Calculated properties

CaPdRuGe2 in I-4m2, No. 119 by rMS-RPBEl → calculated band-gap energy 0.0 eV
ZrTiSi in Fmmm, No. 69 by DFT-r2SCAN → calculated band-gap energy 0.0 eV
MoAgNi2 in I4/mmm by DFT-HSE06 → calculated band-gap energy 0.0 eV
SrAuSn in P4/nmm, on the lattice of SrRhSn by DFT-HSE06 → calculated band-gap energy 0.0 eV
strontium peroxide in Cmcm, No. 63 by sX-LDA → calculated band-gap energy 4.4 eV
Zr2NbIr2 in Immm, No. 71 by DFT-PBEsol → calculated band-gap energy 0.0 eV
wurtzite magnesium selenide in P63mc, No. 186 by DFT-HSE06 → calculated band-gap energy 3.6 eV; vs experiment: MgSe (zinc blende, F-43m): band gap 4.05 eV (300 K)
BaCaBeSb2 in Cmc21, No. 36, +1.6% biaxial strain in the (100) plane by HISS → calculated band-gap energy 0.9 eV
InGaPSb in P3m1, No. 156, +4.5% shear strain between [0001] and [1-100] by DFT-PBEsol → calculated band-gap energy 0.0 eV
Ti4Ta4CrMo in P-1, No. 2, -3.6% biaxial strain in the (001) plane by DFT-HSE06 → calculated band-gap energy 0.0 eV
Ti2VC3 in P4/mmm, No. 123 by r2SCAN+SOC → calculated band-gap energy 0.0 eV
ZrNb2Mo in Cmmm, No. 65 by DFT-HSE06 → calculated band-gap energy 0.0 eV
Sc5Nb2O12 in C2/m by DFT-PBEsol → calculated band-gap energy 0.0 eV
Pd4Ag4AlGa in Cmmm, No. 65 by DFT (LDA) → calculated band-gap energy 0.0 eV
Ca2MgTeO6 in C2/m, No. 12 by DFT-HSE06 → calculated band-gap energy 5.0 eV
Mo2Al3 in Fdd2, No. 43, on the lattice of Nb2Al3 by DFT-HSE06 → calculated band-gap energy 0.0 eV
VWO2 in R-3m by DFT-HSE06 → calculated band-gap energy 0.0 eV
ZrNb3Ti4Ge4 in Amm2, No. 38 by HISS → calculated band-gap energy 0.0 eV
LN-type zinc metatitanate, -4.5% uniaxial strain along [0001] by PBEsol+DMFT → calculated band-gap energy 3.9 eV; vs experiment: unstrained ZnTiO3 (R-3): band gap 3.06 eV
CaGe in Cmcm, No. 63 by SOGGA → calculated band-gap energy 0.0 eV
Ba3MgSe4 in Pm-3m, No. 221 by vdW-DF3-opt1 → calculated band-gap energy 0.2 eV
MgCd3SeTe3 in Pmm2, -1% uniaxial strain along [010] by PBE0-1/3 → calculated band-gap energy 2.9 eV
MgCd4Se5 in I-4m2, No. 119 by sX-LDA → calculated band-gap energy 1.5 eV
In3BP3Sb in Amm2, No. 38 by RS-DDH → calculated band-gap energy 0.8 eV
SnGe3Se4 in Pm, No. 6 by TASK → calculated band-gap energy 1.4 eV
BaCa3Te4 in P4/mmm, No. 123 by r2SCAN+D4 → calculated band-gap energy 1.9 eV
GaAl3Sb4 in Pm, No. 6 by HSE06@PBE → calculated band-gap energy 1.1 eV
MgZnY4O8 in F-43m by DFT-HSE06 → calculated band-gap energy 4.8 eV
Ga2Al2In3P7 in Imm2, No. 44 by mTASK → calculated band-gap energy 2.6 eV
Zn2SnTeSe3 in Cm, No. 8 by DFT-HSE06 → calculated band-gap energy 1.0 eV
L12 HfIr3 by HISS → calculated band-gap energy 0.0 eV
33R-SiC in R3m, +1% biaxial strain in the (11-20) plane, other dimensions held by DFT-PBEsol → calculated band-gap energy 1.8 eV; vs experiment: unstrained SiC (33R, R3m): band gap 3.0 eV (4.2 K)